* Al at the Si site of the Σ3 (112) symmetric tilt grain boundary about [1-10] in fluorite CoSi2, areal solute density 0.96 atoms/nm²: r2SCAN (remark: not checked against measurements) lowest segregation energy relative to the same kind of site in bulk CoSi2 (negative if bound) -0.58 eV